Calculated properties

With LDA, we obtain for aluminum-doped wurtzite ZnO (12.5% of the cation sites) with 6.25% compensating cation vacancies (stress-free, single Zn<sub>39</sub>Al<sub>6</sub>O<sub>48</sub> special quasirandom structure, collective polarization reversal through the hexagonal-BN-like intermediate) a spontaneous polarization P<sub>s</sub> (half the switched charge along c) of 85.8 μC/cm2.